At the r2SCAN level, the (001) surface of La2Lu10Mg9Ga4Ge5Ta2O48 [I-4] shows a specific surface energy of 1.5 J/m^2. According to r2SCAN, the (331) Cr23C6-type Al$_{3}$Ni$_{20}$B$_{6}$ surface (without spin polarization) has a specific surface energy of 2.6 J/m^2. According to r2SCAN, the (301) orthorhombic Sn$_{2}$Bi$_{2}$S$_{5}$ surface [#62] (remark: perhaps lowered by a distortion) has a specific surface energy of 0.2 J/m^2. According to r2SCAN, the (321) cubic AlW$_{3}$ surface [#223] has a specific surface energy of 3.3 J/m^2. At the r2SCAN+rVV10 level, the (001) surface of (CO2)(SO2F2) [P42cm] shows a specific surface energy of 0.1 J/m^2. At the r2SCAN+rVV10 level, the (110) surface of PrOs2 [Ama2] shows a specific surface energy of 2.1 J/m^2. At the r2SCAN level, the (010) monoclinic Ba$_{3}$Nb$_{2}$O$_{9}$ surface [#8] shows a specific surface energy of 0.6 J/m^2. According to r2SCAN, LiGdAg3Ir3(SO4)8(100) [C2, #5] (remark: perhaps lowered by a distortion) has a specific surface energy of 0.5 J/m^2. At the r2SCAN level, the (111) cubic GaNi$_{20}$Ge$_{2}$B$_{6}$ surface [#225] (without spin polarization) shows a specific surface energy of 2.0 J/m^2. At the r2SCAN level, the (0001) rhombohedral Sc$_{3}$CoO$_{6}$ surface [#148] (without spin polarization) shows a specific surface energy of 1.6 J/m^2. At the r2SCAN level, the (001) surface of Sm3Er2Pt2Pb [I-42m] shows a specific surface energy of 0.9 J/m^2. According to r2SCAN, the (001) tetragonal Re$_{4}$Ta$_{4}$C surface [#123] has a specific surface energy of 2.7 J/m^2. At the r2SCAN+U+rVV10 level, the (10$\bar{1}$7) rhombohedral AgFeCO$_{6}$Se surface [#146] shows a specific surface energy of 0.5 J/m^2. At the r2SCAN+rVV10 level, the (001) tetragonal TaKN$_{2}$ surface [#129] shows a specific surface energy of 0.3 J/m^2. According to r2SCAN, the (20$\bar{2}$1) hexagonal Pt$_{9}$Sc$_{5}$Si$_{7}$ surface [#174] has a specific surface energy of 1.7 J/m^2. At the r2SCAN+rVV10 level, the (100) surface of Sr2Ga2Se5 [Pbca] shows a specific surface energy of 0.6 J/m^2. At the r2SCAN+rVV10 level, the (01$\bar{1}$5) rhombohedral SnPtI$_{6}$ surface [#148] shows a specific surface energy of 0.3 J/m^2. At the r2SCAN+rVV10 level, the (100) monoclinic Al$_{3}$InMg$_{2}$Te$_{4}$Se$_{4}$ surface [#3] shows a specific surface energy of 0.7 J/m^2. According to r2SCAN, the (110) tetragonal Zn$_{2}$PtTa$_{4}$ surface [#139] has a specific surface energy of 2.1 J/m^2. According to r2SCAN, InOs2Ta(100) surface [Fm-3m] has a specific surface energy of 2.8 J/m^2. At the r2SCAN level, the (111) orthorhombic IrGe$_{2}$ surface [#64] shows a specific surface energy of 1.1 J/m^2. At the r2SCAN level, the (001) surface of YRh3O6 [P212121] shows a specific surface energy of 1.7 J/m^2. According to r2SCAN, the (301) orthorhombic BeBCN$_{3}$ surface [#20] has a specific surface energy of 2.4 J/m^2. According to r2SCAN, the (11-20) surface of PdSn [P63/mmc] has a specific surface energy of 1.1 J/m^2.